DFT results

formula, symmetry, system, functional, remark, result
LiAgAl2S4, I-4, -, DFT-r2SCAN, -, ΔEf -1.22 eV per atom
CdNiF6, R-3, "neutral cadmium antisite on the nickel site, 32-site supercell", EV93, -, net magnetic moment of the simulation cell (spin only) 2.003 μB; maximum atom-resolved spin moment 0.297 μB
Zn2Hg5Te7, F222, "mercury-site indium (site 1 of 3), site fraction 1/10", DFT-r2SCAN, -, cell parameter a 6.454 Å; b 6.454 Å; c-axis length 45.55 Å; average of the 4 shortest interatomic distances from the doping site 2.855 Å; ΔV/V (per-atom volumes) 1.272 %
Sn5In3Pd6, Cm, -, DFT-PBEsol, -, mean density of states in a window of roughly ±0.4 eV centred on EF 0.363 states/eV per atom; formation energy referenced to the C2/m phases of Pd3In4 and Pd3Sn4 -17.11 meV per atom
Sn2Ca5Sb, I4/mcm, "neutral nitrogen interstitial defect, 32-site supercell", HISS, -, mean density of states in a window of roughly ±0.4 eV centred on EF 0.168 states/eV per atom
Ru2TaTi, Cmmm, "neutral missing ruthenium atom (8-fold site), 24-site supercell", DFT-HSE06, -, mean density of states in a window of roughly ±0.4 eV centred on EF 0.389 states/eV per atom
Bi3AsTe3, P21/m, "(010) surface, 8.6 Å film", DFT-HSE06, doubtful: it includes the strain energy of another functional's geometry, surface energy 0.20 J/m^2
ZrTaCSn, P-3m1, "carbon-site boron (next to 6 Zr), site fraction 1/8", DFT-r2SCAN, -, mean density of states in a window of roughly ±0.4 eV centred on EF 0.360 states/eV per atom
RuNbTa2, Fm-3m, "neutral missing niobium atom, 32-site supercell", r2SCAN+SOC, -, mean density of states in a window of roughly ±0.4 eV centred on EF 0.644 states/eV per atom
hcp Co, P63/mmc, "(0001) surface, 13.9 Å film", DFT-r2SCAN, -, mean density of states in a window of roughly ±0.2 eV centred on EF 0.722 states/eV per atom; DOS spin polarization near EF -65.18 %; maximum atom-resolved spin moment 1.958 μB; orbital magnetic moment μL of the most magnetic species 0.083 μB
BiKTe2(10-10) slab, R-3m, slab thickness = 7.8 Å, mTASK, doubtful: the gap is so narrow that the bands may be crossed or inverted, calculated minimum vertical band gap 0.032 eV
Hf3S2SeTe3, Cm, -, r2SCAN+D3(BJ)-ATM, -, ΔEf -1.36 eV per atom
Cu2PtRh, P4/mmm, "neutral missing copper atom, 32-atom cell, chemical potentials of the pure elements", DFT-r2SCAN, -, defect formation enthalpy ΔHf 1.50 eV
Zr2PtSi2, P4/mbm, -, PET-OMat-S (machine-learned potential), -, C44 108.7 GPa; VRH Poisson's ratio 0.283; aggregate compressional wave velocity VP 5.573 km/s; transverse sound velocity vt of the polycrystalline aggregate 3.066 km/s; Debye characteristic temperature from elastic data 396.0 K
ordered Hf0.5Ti0.5Au4Zn3, Cmmm, -, MACE-MPA-0 (machine-learned potential), -, bulk modulus B0 107 GPa
ordered CdSe0.375Te0.625, Cm, "cadmium-site zinc (site 5 of 5), site fraction 1/16", r2SCAN+rVV10, doubtful: it includes the strain energy of another functional's geometry, ΔE_sub -0.03 eV
AuPtCa2(010) slab, P21/m, slab thickness = 8.8 Å, DFT-PBEsol, -, surface energy 0.93 J/m^2
Ga2Sn2Bi, I4/mmm, "(100) surface, 7.7 Å film", WC, doubtful, mean density of states in a window of roughly ±0.2 eV centred on EF 0.370 states/eV per atom
TiTa4C4, I4/m, -, DFT-HSE06, -, mean density of states in a window of roughly ±0.4 eV centred on EF 0.301 states/eV per atom
ScBi3O6, R-3, -, OFR2, -, directionally averaged hole effective mass (harmonic mean) 1.238 m_0; median optical excitation energy 5.587 eV
Al2Ru, Fddd, "ruthenium-site lead, site fraction 1/8", DFT-HSE06, doubtful: it includes the strain energy of another functional's geometry, ΔE_sub 7.24 eV
Ga2Ir2FeTi2Mg, P-4m2, "neutral titanium antisite on the gallium site, 32-atom cell, chemical potentials of the pure elements", DFT-PBEsol, -, defect formation enthalpy ΔHf 0.09 eV
ordered Mg0.25Cd0.125Hg0.125Zn0.5Te, Amm2, -, DFT-HSE06, -, ΔEf -0.66 eV per atom
ZrGeO4, I41/a, -, LDA+U, -, calculated largest energy gap near the Fermi level 3.910 eV; calculated HOMO-LUMO energy gap ΔEHL 3.910 eV
Ag2AlGaSTe3, P1, -, DFT-PBEsol, -, ΔEf -0.33 eV per atom
AlGa3Zn3, R-3, -, r2SCAN+SOC, -, mean density of states in a window of roughly ±0.4 eV centred on EF 0.268 states/eV per atom
X1-Lu2SiO5, -, "silicon-site nickel, site fraction 1/4", DFT-PBEsol, -, ΔE_sub 8.24 eV
CoFeSb4, P2/m, -, DFT (LDA), -, total magnetic moment per atom 0.06 μ_B/atom
ZnTe, -, "zinc-site hafnium, site fraction 1/16", MACE-MPA-0 (machine-learned potential), -, ΔE_sub 1.01 eV
Sn2Bi10Se9O12, P1, close pair, DFT-PBEsol, "doubtful: the cells may differ in a second way, such as a distortion that only some of them made, so their differences needn't come from the stated change", pair association energy (negative favors association) -0.665 eV
Hg5Cd2Te7, I-4m2, -, HISS, -, calculated largest energy gap near the Fermi level 0.557 eV; calculated HOMO-LUMO energy gap ΔEHL 0.557 eV
ordered In0.25Al0.75Sb(010) slab, Cm, slab thickness = 8.9 Å, DFT (LDA), -, electron affinity 4.06 eV